Calculated properties

| formula | space group | case | theory | remark | spin-up minus spin-down electron count in the atom's Voronoi cell [electrons] |
|---|---|---|---|---|---|
| α-quartz SiO2 | P3221 | C on Si's site next to interstitial H, charge 0, spin 1/2, about C1 symmetry, nucleus: Si with 4 O at 1.61 to 1.65 Å, 2.66 Å from the atom with the most spin | PBEsol on HSE06 geometries | this charge is never the stable one | 0.005 |
| baddeleyite-type hafnium oxide | - | interstitial Mo, charge -1, spin 1/2, about C1 symmetry, nucleus: Mo with 5 O at 2.12 to 2.36 Å and 3 Hf at 2.53 to 2.82 Å, part of the defect and with the most spin | r2SCAN on HSE06 geometries | - | 0.860 |